Computed values

CoCrPt6 [P4mm, #99], -2% (001) biaxial strain
functional: r2SCAN meta-GGA
magnetic moment: 0.00 μ_B/atom

CaF6Mn [Fm-3m, #225]
functional: DD-r2SCANH
largest single-site spin moment (m_max): 2.955 μB

2H-tin disulfide, +2.4% shear deformation between [1-100] and [11-20]
functional: rev-vdW-DF2
hole effective mass m_h* harmonically averaged over directions: 0.810 m_0
strain-induced change in total energy: 1.841 meV/atom
shearing stress (τ): 1.069 GPa

HfN4Si2V [R3m, #160]
functional: GGA-PBEsol
crystal density: 7.787 g/cc
average nearest-neighbor distance: 1.959 Å
unit-cell edge length a: 2.853 Å
unit-cell edge length c: 31.01 Å
mean distance d_avg of the 6 nearest atoms from the Si site: 1.966 Å

Ge4ScTiZr4 [P4/m, #83]
functional: r2SCAN meta-GGA
formation energy from the elements: -0.86 eV per atom

In3La [Pm-3m, #221]
functional: GGA-PBEsol
average volume per atom: 26.1 Å³ per atom

MgScAlTe4 [I-4], +1% uniaxial strain along [110], other dimensions held
functional: TASK
calculated band-gap energy: 2.32 eV

AuBi2CuO2S2 [P-4m2, #115]
functional: r2SCAN+D3(BJ)
hole effective mass m_h* harmonically averaged over directions: 0.491 m_0
median of the optical transition energies: 4.321 eV

As3LiO8 [C2/m, #12]
functional: MACE-MPA-0 (machine-learned potential)
average volume per atom: 12.5 Å³ per atom

C9H5F3MoO3 [P1, #1], pressure: 8 GPa
functional: r2SCAN+D3(BJ)-ATM
remark: doubtful
hole effective mass m_h* harmonically averaged over directions: 4.616 m_0

Co4FeNi [P6/mmm, #191]
functional: rVV10
magnetic moment: 1.63 μ_B/atom

orthorhombic CuO2Sr, uniaxial strain ∥ [010]: +2%
functional: r2SCAN meta-GGA
electronic density of states near the Fermi level (within about 0.2 eV): 0.356 states/eV per atom
spin polarization near E_F: -69.94 %
largest single-site spin moment (m_max): 0.567 μB
strain-induced change in total energy: 2.221 meV/atom
uniaxial tensile stress (negative in compression): 2.672 GPa